Simulation summary

compound	system	method	remark	¹⁷O quadrupolar coupling constant C_Q [MHz]
In₂O₃ (amorphous)	O atom (bonded to 4 In; 3.08 Å from the defect) at interstitial H (charge -1; as H on metal; nearest metals In at 1.9 Å, In at 2.1 Å, In at 2.9 Å, In at 3.3 Å and In at 3.4 Å)	LAK on r2SCAN geometries	such values missed their lab check; a learned potential made the glass; usually not the lowest form at this charge	-1.49